Computed values

an O vacancy with added N near the interface of amorphous SiO2 on amorphous InGaZnO4 (model 2), 0.5 Å into the amorphous InGaZnO4 from interface 1 | r²SCAN (remark: one site in one model; includes a wider rearrangement of the stack; a lower structure may be missing; not checked against measurements) | defect passivation energy, N2 molecule reference, mid-gap Fermi level of amorphous InGaZnO4 (negative = energy released) 1.98 eV | passivation reaction energy at the midgap Fermi level of amorphous InGaZnO4, NH3 consumed and 3/2 H2 formed (negative if exothermic) 2.97 eV
V_O with added N near the a-Al2O3/a-InGaZn4O7 interface, 0.1 Å into the a-Al2O3 from interface 1 | r²SCAN (remark: one site in one model; a nearby site is lower; a lower state of another sort isn't counted; a lower structure may be missing; includes a wider rearrangement of the stack; not checked against measurements) | defect passivation energy, N2 molecule reference, mid-gap Fermi level of amorphous InGaZn4O7 (negative = energy released) 2.03 eV | passivation reaction energy at the midgap Fermi level of amorphous InGaZn4O7, NH3 consumed and 3/2 H2 formed (negative if exothermic) 3.02 eV